First-principles data

Formula  Symmetry  Case  Method  E_form (mid-gap Fermi level, growth conditions favoring the defect) [eV]
Pb2TeO5  C2/c  K substitutional on Pb  the study of a defect (r2SCAN, against HSE06's band edges)  0.14